{"compound": "amorphous-phase InGaZnO₄", "system": "O atom (bonded to 2 In, 1 Ga and 1 Zn; 3.55 Å from the defect) at an O vacancy holding one H (charge -1; as H on metal; the missing O was bonded to 3 In and 1 Ga; nearest metals In at 2.1 Å, In at 2.3 Å, Ga at 2.4 Å, In at 2.6 Å and Ga at 3.7 Å)", "method": "DFT (r2SCAN)", "remark": "such values missed their lab check; a learned potential made the glass; metals trap two of the electrons, and in HSE06 such forms are almost never as stable as charge +1; the sign means little, as η is near 1", "¹⁷O quadrupole coupling constant (C_Q) [MHz]": 3.84, "electric-field-gradient (EFG) asymmetry η": 0.97}